{"compound": "PdNi₆O₈", "space_group": "Fm-3m", "method": "r2SCAN+U", "first-neighbor distance r(Pd–O) [Å]": 1.99, "first-neighbor distance r(Ni–O) [Å]": 2.10}
{"compound": "Al₃PdLa", "space_group": "I4mm", "method": "DFT (r2SCAN)", "ε_2 at 3 eV excluding the intraband (Drude) term": 12, "ε_2 at 5 eV excluding the intraband (Drude) term": 9.2}
{"compound": "NiMgBaF₆", "space_group": "P-31c", "method": "r2SCAN+U", "Pugh ratio (K/G)": 2.71, "longitudinal wave speed c_L [km/s]": 5.03, "transverse sound velocity [km/s]": 2.50, "average sound velocity [km/s]": 2.81, "θ_Debye [K]": 338, "κ_L,min [W m⁻¹ K⁻¹]": 0.91}
{"compound": "PrRe4Si2", "space_group": "Cmmm", "method": "DFT (r2SCAN)", "N(E_F) including spin-orbit coupling [per eV per atom]": 0.58}